When K2B2Se7 (space group C2/c, monoclinic) is calculated with DFT (r2SCAN), the elastic shear modulus is 9 GPa and the Young's modulus E is 23 GPa.
When a Nb atom occupying a Ge lattice site (Nb(Ge)) in CdIn2GeN4 (space group I-42m, tetragonal) is calculated with a hydrogen-like model (on r2SCAN's band mass) (remark: a hydrogen-like estimate), the HSE06 donor charge transition level below the conduction band minimum is 0.01 eV and the min(E_T − E_V, E_C − E_T) for the deepest defect level in HSE06 is 0.01 eV.